DFT results

Compound, Space group, Functional, Result
Ru2SnSeS2, Pc, SevenNet-0+D3(BJ) (machine-learned potential), Voigt–Reuss–Hill shear modulus 25.53 GPa; isotropic Young's modulus in the Voigt–Reuss–Hill (VRH) scheme 71.02 GPa
PtNiGeSi, P4mm, LDA, average DOS within approximately ±0.2 eV of the Fermi level 0.267 states/eV per atom; average vF 6.106 10⁵ m/s